First-principles data

[HSE06-D3(BJ)//r2SCAN+rVV10] otherwise H-covered Si(001)-2×1, strained by +3.0% in its plane, reaction Cl* + H* → HCl(g) (recombinative desorption) with one atom from each of two neighbouring top atoms that aren't dimerised (SiH-Cl and SiH-H), 2.51 nm² cell (remark: r2SCAN+rVV10 missed its lab check on barriers; a lower path may exist): activation energy = 2.23 eV, backward barrier from the adsorbed products = 1.40 eV
[optB88-vdW//r2SCAN+rVV10] amorphous SiO2 with 4.1 OH per nm², reaction O-[C4H12NSi]* + Ru(acac)3 → O-Ru(acac)2* + [C4H12NSi]acac (Ru(acac)3 = tris(acetylacetonato)ruthenium) at a full inhibitor layer of bis(dimethylamino)dimethylsilane (bound by SiMe2(NMe2)2 + H* → SiC4H12N* + C2H7N; 2.1 per nm²), 1.45 nm² cell (remark: not checked against measurements; a higher saddle may lie on the way; crowded by its periodic images; one patch of a glass that a learned potential made; the slab has a lower form): activation energy Ea referenced to the adsorbed state = 3.69 eV